GFN1-xTB (tight binding) gives trigonal SiGe<sub>3</sub> (space group P3m1, #156) ((0001) in-plane biaxial strain of +1.5%) a volume of 24.2 Å³/atom. GGA-PBE gives trigonal GeSi<sub>7</sub>C<sub>8</sub> (space group P3m1, #156) ([0001] axis strained uniaxially by -2.25%) a hole mass (harmonic mean over directions) of 0.760 m_e, an energy relative to the unstrained cell of 9.001 meV/atom and a uniaxial stress, positive in tension of -11.99 GPa. PW91 gives Pb2ZrTiO6 (space group R3m) (remark: doubtful: it includes the strain energy of another functional's geometry) an energy relative to the I4mm structure of 1.38 meV/atom. GGA-PBE gives Ni2H (space group R-3m) a magnetic moment of 0.15 μB/atom.